Computed values

PBEsol ΔSCF on r2SCAN+rVV10 geometries run on α-cristobalite SiO2(101) surface with 4.9 single silanol groups per nm², surface O atom (bonded to H and Si, and to Zr of the adsorbate; 0.3 Å below the adsorbate-free surface's top heavy atom) beside intact adsorbed ZrCl4, adsorbed at a surface density of 0.61 × 10¹⁴ per cm² (remark: its lab check passed, but had no case like this) finished: O 1s core ionization energy (relative to the vacuum level of the surface with no adsorbate, calibrated using one experimental peak) = 538.78 eV, O 1s BE shift from the substrate signal = 0.84 eV
HSE06 ΔSCF on r2SCAN+rVV10 geometries run on amorphous HfO2 bearing 6.7 OH groups per square nanometer, surface O atom (bonded to 2 Hf, and to C of the adsorbate; accepting an H bond from O; 1.8 Å below the adsorbate-free surface's top heavy atom) beside intact adsorbed hexafluoroacetylacetone (enol), adsorbed at a surface density of 0.84 × 10¹⁴ per cm² (remark: its lab check passed, but had no case like this; one small patch, and a learned potential made the glass; at best metastable, as a reacted form is lower; a bond of the surface opens) finished: O 1s core ionization energy (relative to the vacuum level of the surface with no adsorbate, calibrated using one experimental peak) = 536.45 eV, O 1s BE shift from the substrate signal = 2.10 eV